Simulation summary

LDA predicts that Zn3Hg2SeTe4 (space group Imm2) has a bulk modulus of 54 GPa. rigid-ion Morse (force field) gives ZnMg3O4 (space group P-43m) a bulk modulus of 128 GPa. PBEsol gives HfGeO4 (hafnium germanate) (space group P21/c) a bulk modulus of 224 GPa. When HfGeO4 (I41/a) is measured, the bulk modulus is 242 GPa. MACE-MPA-0 (machine-learned potential) predicts that HfTiCrN3 (space group I4mm) has a bulk modulus of 224 GPa. PBE gives AlGaIn2As3P (space group Pmm2) a bulk modulus of 59 GPa. PET-OMat-S (machine-learned potential) predicts that InAlN2 (space group R-3m) has a bulk modulus of 189 GPa. PET-OMAD-S (machine-learned potential) predicts that SnCdCu2Te2S2 (space group Fmm2) has a bulk modulus of 58 GPa. LDA gives WMoN2 (space group P3m1) a bulk modulus of 309 GPa. r2SCAN gives Ge (germanium) a bulk modulus of 71 GPa. Experiment gives it a bulk modulus of 76 GPa (diamond). MACE-MPA-0 (machine-learned potential) gives InAlSc4Y2N8 (space group Fmmm) a bulk modulus of 182 GPa. EAM (force field) gives Ag2NiPd (space group Pmmm) a bulk modulus of 143 GPa. MACE-MPA-0+D3(BJ) (machine-learned potential) gives SnSiO4 (space group Pc) a bulk modulus of 36 GPa.